First-principles data

DFT-HSE06 predicts that the LaZnPO(100) surface (space group P4/nmm, No. 129) (slab thickness = 8.0 Å) has a surface energy of 0.92 J m⁻².
DFT-PBEsol predicts that the (010) surface of Pt2GeBi (space group Pbcm) (10.9 Å film) has a surface energy of 0.85 J m⁻².
MACE-MPA-0 (machine-learned potential) predicts that the MgCd2S2Se(100) surface (space group Imm2, No. 44) (slab thickness = 4.1 Å) has a surface energy of 0.29 J m⁻².
PET-MAD-S 1.6 (machine-learned potential) gives the PdNi2Sn4(110) surface (space group C2/m, No. 12) (slab thickness = 7.8 Å) a surface energy of 1.07 J m⁻².
r2SCAN+rVV10 gives the (101) surface of Al8Si (space group I4/mmm) (7.2 Å film) a surface energy of 1.22 J m⁻².
AM05 predicts that the Zr3CoBi(010) surface (space group P2_1/m, No. 11) (slab thickness = 7.9 Å) (remark: doubtful: it includes the strain energy of another functional's geometry) has a surface energy of 1.77 J m⁻².
BEEF-vdW predicts that the Pt5Al(010) surface (space group Cmmm, No. 65) (slab thickness = 5.8 Å) has a surface energy of 1.62 J m⁻².
r2SCAN+rVV10 predicts that the AlB2-type ScZn2(11-20) surface (slab thickness = 6.4 Å) has a surface energy of 1.84 J m⁻².
N12 predicts that the Co2Ni8Zn(100) surface (space group C2/m, No. 12) (slab thickness = 18.2 Å) (remark: doubtful: it includes the strain energy of another functional's geometry) has a surface energy of 2.83 J m⁻².
DFT-PBEsol predicts that the (0001) surface of La3Co3Sb (space group P63/m) (10.6 Å film) has a surface energy of 1.07 J m⁻².
DFT-r2SCAN gives the (11-20) surface of NiAs-type AlP (space group P63/mmc) (7.2 Å film) a surface energy of 0.57 J m⁻².
DFT-PBEsol predicts that the Cr3GaC(110) surface (space group Cmcm, No. 63) (slab thickness = 10.9 Å) has a surface energy of 2.78 J m⁻².
DFT-PBEsol gives the Sr4AuGa(110) surface (space group P4/mmm, No. 123) (slab thickness = 5.4 Å) a surface energy of 0.48 J m⁻².
optPBE-vdW predicts that the (010) surface of CuZn3Ga (space group Cmcm) (5.7 Å film) (remark: doubtful: it includes the strain energy of another functional's geometry) has a surface energy of 0.86 J m⁻².
PET-MAD-S 1.6 (machine-learned potential) predicts that the (11-20) surface of RaCd2P2 (space group P-3m1) (6.6 Å film) has a surface energy of 0.64 J m⁻².
PET-OMat-S (machine-learned potential) predicts that the (010) surface of Rb2SrSn2Se4 (space group C2/m) (8.4 Å film) has a surface energy of 0.21 J m⁻².